Calculated properties

When the (110) surface of CrMoTa4 in P4/mmm (4.5 Å slab) is calculated with HSE, the E_vac − EF is 4.63 eV. When Heusler InAu2Hf is calculated with GGA-PBEsol, the DOS near EF (about ±0.4 eV) is 0.314 states/eV per atom. When the (10-10) surface of Pt3Pd2Cu in P-3m1 (7.1 Å film) is calculated with GGA-PBEsol, the E_vac − EF is 5.39 eV. We ran LDA on a Sb-for-Se substitution (Sb_Se) in a sheet of HgTeSe2 (1/24 substitution) (remark: doubtful) and found that its ionization energy is 5.49 eV. When a sheet of N2S3Cl2 in P21 (2 layers) is calculated with rVV10, the electron effective mass m* is 1.05 m_e. When a Te-for-Se substitution (Te_Se) in VMo3S6Se2 in Imm2 (1/4 substitution) is calculated with SevenNet-l3i5 (machine-learned potential) (remark: doubtful: it includes the strain energy of another functional's geometry), the ΔE_sub is 0.73 eV. When a Sr-for-Ba substitution (Sr_Ba) (site 3 of 3) in SnPd2Ba5 in Fmmm (1/20 substitution) is calculated with GGA-PBEsol, the ΔE_sub is -0.09 eV. When a C-for-H substitution (C_H) in a sheet of LuHCl (1/8 substitution) is calculated with r²SCAN, the ΔE_sub is 1.60 eV. We ran MVS on D88 pentatitanium trisilicide and found that its DOS near EF (about ±0.4 eV) is 0.650 states/eV per atom. When the (010) surface of monoclinic lanthanum cobalt manganite (10.8 Å slab) is calculated with HSE, the ⟨dNN⟩ is 1.986 Å, the z_max − z_min of the slab's atomic positions is 10.25 Å and the separation of the closest pair of atoms is 1.790 Å. When the (001) surface of sodium copper trifluoride in Pnma (5.4 Å slab) is calculated with GGA-PBEsol, the E_vac − EF is 5.95 eV. When PdAuCu4Al6 in I4/mmm is calculated with vdW-DF3-opt2 (remark: doubtful: it includes the strain energy of another functional's geometry), the mixing energy relative to PdCu2Al3 and AuCu2Al3 in the P4/mmm structure is 6.766 meV per atom.